Simulation summary

When N diffusion into the Si-terminated C49-TiSi₂(021) surface (axes a < c < b, the most weakly bound atom of an adsorbed layer of 4.9 N atoms/nm² (4 per cell), with the others left on the surface, from its most stable site on the surface to that up to 2.37 Å deep) is calculated with r2SCAN+rVV10 + harmonic transition-state theory on rescaled rev-vdW-DF2 geometries and vibrations (remark: not checked against measurements; the real surface would probably be partly covered by its own adatoms), the common logarithm of the first-order rate constant (s⁻¹) at 200 °C is -4.1, the common logarithm of the first-order rate constant (s⁻¹) at 300 °C is -1.1 and the common logarithm of the first-order rate constant (s⁻¹) at 400 °C is 1.0.
When outward diffusion of chlorine at the Al-terminated γ-TiAl(110) surface (indices of the four-atom cell, 1.5 Cl atoms/nm², from its most stable site 2.15 to 5 Å deep to that up to 2.15 Å deep) is calculated with BEEF-vdW + harmonic transition-state theory on rescaled rev-vdW-DF2 geometries and vibrations (remark: not checked against measurements; metastable, as a structure with a displaced host atom lies lower; the saddle leads to a state with a displaced host atom), the common logarithm of the first-order rate constant (s⁻¹) at 200 °C is -2.3, the common logarithm of the first-order rate constant (s⁻¹) at 300 °C is 0.4 and the common logarithm of the first-order rate constant (s⁻¹) at 400 °C is 2.3.